Computed values

## TaTiN2 (space group P-6m2, no. 187)
MACE-MPA-0 (machine-learned potential) results
lowest q = 0 optical phonon frequency ν_opt (minus sign if imaginary): 177.5 cm⁻¹

## AlGaAsP (space group Pmm2), +2.4% biaxial strain in the (010) plane
r²SCAN results
hole effective mass mh* harmonically averaged over directions: 0.240 mₑ
strain-induced change in total energy: 13.45 meV per atom
direction-averaged in-plane stress σip (positive for tension): 4.036 GPa

## ordered Mg0.5Cd0.5Te (space group P3m1, no. 156), under biaxial strain of +0.75% in the (0001) plane
PBEsol results
remark: doubtful
εs: 9.6

## hR3-calcium disilicide
PBEsol results
electronic density of states near the Fermi level (within about 0.2 eV): 0.250 states/eV per atom
mean Fermi speed: 4.101 10⁵ m/s
Drude plasma energy ħω_p averaged over directions: 2.428 eV
in-plane Drude plasma frequency: 2.146 eV
intraband plasma frequency ωp (E ∥ c): 2.909 eV
ρ0λ averaged over transport directions: 37.67 10⁻¹⁶ Ω m²